Calculated properties

We ran PBEsol+SOC on ordered K0.5Na0.5InI1.5Br0.5 (space group #6) (remark: doubtful: it includes the strain energy of another functional's geometry) and found that its KNaIn2I4–KNaIn2Br4 mixing energy (P2/m endmembers as reference) is 8.477 meV per atom.